Task: estimate the DFT-PBEsol result for Ti diffusion along the Σ5 (001) twist grain boundary in fcc Ir (remark: the same calculation in r2SCAN missed its lab check).
Answer: migration barrier of the pair of substitutional Ti and a vacancy on Ir sites (along [310]) 1.39 eV, migration barrier of the pair of substitutional Ti and a vacancy on Ir sites (along [-130]) 1.40 eV, migration barrier of the Ti interstitial or interstitialcy (along [310]) 1.39 eV and migration barrier of the Ti interstitial or interstitialcy (along [-130]) 1.39 eV